Computed values

At the r2SCAN + SOC level, MnCoRh6 (P4/mmm) shows an orbital contribution to the Mn magnetic moment with spins oriented along the c axis of 0.023 μ_B, an orbital magnetic moment of manganese with spins along [110] of 0.025 μ_B and an orbital magnetic moment of cobalt with spins along [110] of 0.083 μ_B. According to r2SCAN + SOC, monoclinic CrCoS₃ (P2₁/m, monoclinic) has a m_orb(Cr) for M ∥ b of -0.012 μ_B, an orbital moment of Co with magnetisation in the [1 0 0.40] direction of 0.005 μ_B and an orbital moment of Cr with magnetisation in the [1 0 0.40] direction of -0.013 μ_B. According to r2SCAN with HSE06 band edges, the ZnO(0001̄)/Lu₅Si₃ interface (remark: this method failed its lab check) has an n-type SBH of -0.24 eV. At the r²SCAN level, orthorhombic IrScSi₂ (Pnma, orthorhombic) shows an Ir NQCC (absolute value) of 267 MHz and a highest-frequency Ir NQR line of 138 MHz. At the r2SCAN+rVV10 level, amorphous Sb15Se51S34 shows an average coordination number Z of 2.161 and a formation energy of -0.011 eV per atom. At the HSE06 + SOC level, trigonal Be₂CaAs₂ (P3̄m1, trigonal) shows an intrinsic Seebeck coefficient along the a axis at 600 K of -108 μV K⁻¹. At the DD-RSH-CAM level, an O_Sb center in cubic Al₈SbAs₇ (F4̄3m, cubic) shows a donor level (1+/0) above E_v of 1.20 eV, a donor level (1+/0) below E_c of 0.61 eV, an acceptor level (0/1-) above E_v of 1.35 eV and an acceptor level (0/1-) below E_c of 0.46 eV. According to r2SCAN + SOC, cubic AlNiFeZr (F4̄3m, cubic) has an orbital contribution to the Fe magnetic moment with spins oriented along the c axis of 0.033 μ_B and an iron orbital moment m_orb for S ∥ a of 0.035 μ_B. At the r2SCAN + SOC level, TaCo4B2 (Cmmm) shows a magnetocrystalline anisotropy K of 0.28 MJ/m³, a magnetocrystalline anisotropy energy of 0.031 meV per magnetic atom, a μ₀H_a of 0.77 T, a magnetic hardness parameter of 0.64 and a theoretical limit of the magnetic energy product (BH)_max of 172 kJ/m³. According to r2SCAN with HSE06 band edges, C on O's site in Na14Cd2O9 (P-3) (site 6g at 0.04 0.69 0.66) (remark: further charges may be stable) has a donor level (1+/0) below E_c of 0.38 eV. At the r²SCAN level, orthorhombic NiY₃Se₂ (Immm, orthorhombic) shows an electric field gradient V_zz at Ni of -4.37 ×10²¹ V/m², an asymmetry parameter η of the Ni EFG tensor of 0.16, a Ni NQCC (absolute value) of 17.1 MHz, a highest-frequency Ni NQR line of 8.59 MHz, an electric field gradient V_zz at Se of 2.99 ×10²¹ V/m² and an asymmetry parameter η of the Se EFG tensor of 0.48. According to r²SCAN, tetragonal PtYB₄ (I4/mmm, tetragonal) has an electric field gradient V_zz at Pt of 6.42 ×10²¹ V/m² and an asymmetry parameter η of the Pt EFG tensor of 0.19. According to r²SCAN, cubic Ta₄LaO₁₂ (Im3̄m, cubic) has a spin wave stiffness D of 327 meV Å² and an exchange stiffness of 0.50 pJ/m. According to r2SCAN+rVV10 with HSE06 band edges, a Sn_Te center in orthorhombic Te₂SO₇ (Pmn2₁, orthorhombic) (growth conditions most conducive to defect formation) (remark: further charges may be stable; The perfect crystal gains by a distortion that a defect or a carrier set off in another calculation, so it is probably unstable at 0 K, and these numbers are for the undistorted form) has an E_f(q = 0, E_F = E_VBM) of 0.50 eV. According to r2SCAN+rVV10, tetragonal HgRb₂Cl₂F₂ (I4/mmm, tetragonal) has a Hg NQCC (absolute value) of 152 MHz and a highest-frequency Hg NQR line of 76.0 MHz. At the r2SCAN with HSE06 band edges level, a Pm_Ba center in tetragonal ZnBa₂N₂ (I4/mmm, tetragonal) (growth conditions most conducive to defect formation) (remark: further charges may be stable) shows an energy of defect formation with the Fermi level at the gap centre of 0.21 eV. At the r²SCAN level, tetragonal Au₄Ag₄Pd (I4/mmm, tetragonal) shows an electric field gradient V_zz at Au of 5.05 ×10²¹ V/m², an asymmetry parameter η of the Au EFG tensor of 0.79, an Au NQCC (absolute value) of 66.9 MHz and a highest-frequency Au NQR line of 36.7 MHz. According to HSE06, MgCr4O8 (R-3m) has a calculated E_gap of 0.5 eV. At the r²SCAN level, a neutral V_Y center in triclinic Y₂SrSi₃O₁₀ (P1̄, triclinic) (2i site at (0.36, 0.75, 0.99), Y-rich conditions) shows an unrelaxed defect formation energy of 17.01 eV. According to r2SCAN with HSE06 band edges, a Nb_Ti center in orthorhombic Ti₂BaO₅ (Pnma, orthorhombic) (direct coordinates 0.27 0.25 0.9, Wyckoff symbol 4c) has a classical barrier ΔE_b for non-radiative hole capture in the 0 charge state of 3.24 eV. According to r²SCAN, the 193Ir Mössbauer spectrum of IrCuGaAl (Cmme) has an Ir quadrupole splitting of -0.38 mm/s, an electric field gradient V_zz at Ir of -2.48 ×10²¹ V/m² and an asymmetry parameter η of the Ir EFG tensor of 0.16. According to r2SCAN + SOC, Sr3VSi2O8 (P-3m1) has an orbital moment of V with magnetisation in the [0.50 1 0.01] direction of -0.025 μ_B. At the r²SCAN level, orthorhombic InZn₂AuSr (Imm2, orthorhombic) shows an electric field gradient V_zz at Au of -10.3 ×10²¹ V/m² and an asymmetry parameter η of the Au EFG tensor of 0.99. At the r2SCAN+rVV10 level, tetragonal AuCs₅PoO₂ (P4/mmm, tetragonal) shows an electric field gradient V_zz at Au of -61.4 ×10²¹ V/m², an asymmetry parameter η of the Au EFG tensor of 0.00, an Au NQCC (absolute value) of 813 MHz and a highest-frequency Au NQR line of 406 MHz.